Simulation summary

## bare Mo(110), surface Mo atom (bonded to 10 Mo, and to O and C of the adsorbate; level with the adsorbate-free surface's top heavy atom; one of 4 alike) beside the adsorbed product of the step Ru(dmbd)(CO)3 → Ru(dmbd)(CO)2* + CO* (dmbd = 2,3-dimethylbutadiene), coverage 0.89 per nm²
RPBE ΔSCF on r²SCAN+rVV10 geometries results
remark: its lab check passed, but had no case like this; the product may have lower forms
Mo 3d5/2 BE (vs. E<sub>F</sub>, one-point calibration to experiment): 227.87 eV
Mo 3d5/2 binding energy shift relative to the substrate peak: -0.03 eV